Calculated properties

Formula	System	Functional	Remark	Result
hydroxylated m-HfO2(001) surface at a bridging OH coverage of 7.6 nm⁻²	band of the O-H stretch of hydrogen-bonded OH bonded to two Hf (the lower in wavenumber of 2 such; one mode per cell) at the reacting site after the step O-H* + SiMe3(NMe2) → O-SiMe3* + HNMe2, slab model with a cell area of 1.1 nm²	PBEsol	not checked against measurements; the product may have lower forms; rough, from few k-points	infrared intensity (per cell, summed over both in-plane directions) 2300 km/mol
Al2O3 (amorphous, surface OH: 7.2 nm⁻²)	band of the bend of OH bonded to Al (one mode per cell) at the reacting site before the step O-H* + SiMe3(NMe2) → O-SiMe3* + HNMe2, slab model with a cell area of 1.1 nm²	PBEsol	not checked against measurements; one small patch, and a learned potential made the glass	infrared intensity (per cell, field normal to the surface) 100 km/mol
otherwise H-covered Si(001)-2×1	band of the rock of SiH3 bonded to Ge (2 modes per cell) at the reacting site after the step SiH3CH3(g) → SiH3* + CH3* (at the two atoms of one dimer (bare Ge and bare Ge)), 2.4 nm² cell	r2SCAN+rVV10	not checked against measurements; this method's intensities are noisy on Si and Ge, and weak ones by twofold or more; the product may have lower forms	infrared intensity (per cell, field normal to the surface) 0.6 km/mol
amorphous SiO2 with 4.1 OH per nm²	band of the antisymmetric C-H stretch of CH3 bonded to N (the lower in wavenumber of 2 such; 4 modes per cell) at the reacting site before the step O-H* + O-Hf(C5H5)(NMe2)2* → (O)2Hf(C5H5)(NMe2)* + HNMe2 (earlier: HfCp(NMe2)3 binds at O-H and loses NMe2 as HNMe2), 1.5 nm² cell	PBEsol	not checked against measurements; one small patch, and a learned potential made the glass; rough, from few k-points	infrared intensity (per cell, summed over both in-plane directions) 140 km/mol
β-Si3N4(0001) with 6.0 NH2/nm² and 6.0 NH/nm²	band of the antisymmetric Mo-F stretch of F bonded to Mo (mixed with the torsion of NH2 bonded to Si; the lower in wavenumber of 2 such; one mode per cell) at the reacting site after the step N-MoF5* + NH3 → N-MoF4(NH2)* + HF (earlier: MoF6 binds at N-H and loses F as HF; one surface proton had also moved), slab model with a cell area of 1.5 nm²	rev-vdW-DF2	not checked against measurements; the product may have lower forms; less sure, as it couples to atoms that were held	infrared intensity (per cell, field normal to the surface) 0.8 km/mol
Ge(100)-(2×1), with one OH and one H on each dimer, and every OH on the same side of the row	band of the rock of CH2 bonded to C and N (mixed with the rock of CH3 bonded to C; rock of CH3 bonded to N; the higher in wavenumber of 2 such; 2 modes per cell) at the reacting site after the step O-H* + Hf(NEtMe)4 → O-Hf(NEtMe)3* + HNEtMe, 1.3 nm² cell	PBEsol	not checked against measurements; the product may have lower forms	infrared intensity (per cell, field normal to the surface) 2.8 km/mol